HSE06 gives Ta in an interstitial position in Al7N8Sc (Cm) (atomically ordered alloy) (remark: a lower state may be missing; spin-orbit coupling matters here, and is left out; less sure for a partly filled d or f shell; the host's gap may be too narrow; this method missed its lab check) a transition level below conduction band (+2/+1) of 2.14 eV.
HSE06 predicts that N on O's site in amorphous In-Zn oxide (In:Zn = 1:2) (at an O site originally bonded to Zn at 1.94 Å, In at 2.17 Å, In at 2.17 Å, Zn at 2.32 Å) (remark: a learned potential made the glass; not checked against measurements, and a related check on crystals missed; a single hole may be bound too weakly; one site in one model; includes a lasting rearrangement of the glass) has a transition level below conduction band (+1/0) of 0.99 eV, a transition level below conduction band (0/-1) of 0.34 eV, a transition level above valence band (+1/0) of 1.10 eV and a transition level above valence band (0/-1) of 1.75 eV.